Simulation summary

compound & space group & case & method & remark & ²⁵Mg quadrupolar coupling constant C$_Q$ [MHz] & spin-up minus spin-down electron count in the atom's Voronoi cell [electrons] \\
\hline
MgO (magnesium oxide) & Fm$\bar{3}$m & nearest-neighbor Li$_{\mathrm{Mg}}$–Na$_{\mathrm{Mg}}$ pair, charge -1, spin 1/2, about Cs symmetry, nucleus: Mg with 6 O at 2.03 to 2.12 Å, 2.11 Å from the atom with the most spin & DD-PBE0 on HSE06 geometries & HSE06, which gave the structure, may spread the hole too far & -3.27 & 0.001 \\